Simulation summary

In dangling bond (back-bonded to two P and one O) near the Al2O3/In-terminated InP(001) interface, 0.4 Å into the InP from interface 2, the lower cation-terminated (001) face of InP against Al2O3, total charge 0, reaction: In-H + H2O → In-OH + H2 by r2SCAN + harmonic transition-state theory (remark: one path at one site in one model; an end point may not be fully relaxed; the path dips below its start; only H's modes are counted; no tunnelling; not checked against measurements) → forward H/D kinetic isotope effect at 125 °C 2.7, forward H/D kinetic isotope effect at 400 °C 1.9
Si dangling bond (three O back bonds) near the interface of SiO2 with the polar faces of 4H-SiC, 4.6 Å into the amorphous SiO2 from interface 1, the Si face, (0001), of 4H-SiC against SiO2, total charge 0, reaction: Si-H + H2S → Si-SH + H2 by r2SCAN + harmonic transition-state theory (remark: one path at one site in one model; an end point may not be fully relaxed; only H's modes are counted; no tunnelling; not checked against measurements) → forward H/D kinetic isotope effect at 125 °C 2.8, forward H/D kinetic isotope effect at 400 °C 2.0
near-interface Ga dangling bond backed by three N, SiO2 on the polar faces of Al0.25Ga0.75N, 0.6 Å into the Al0.25Ga0.75N from interface 1, the metal face, (0001), of Al0.25Ga0.75N against SiO2, total charge 0, reaction: among the atoms of Ga-H + H2O, a step that breaks Ga-H, Ga-O and O-H and forms Al-O, Ga-O and H-H by r2SCAN + harmonic transition-state theory (remark: one path at one site in one model; a more direct path may be much lower; may include a change elsewhere in the stack; only H's modes are counted; no tunnelling; not checked against measurements) → forward H/D kinetic isotope effect at 125 °C 3.0, forward H/D kinetic isotope effect at 400 °C 2.1, H/D KIE for the reverse step at 125 °C 1.8, H/D KIE for the reverse step at 400 °C 1.8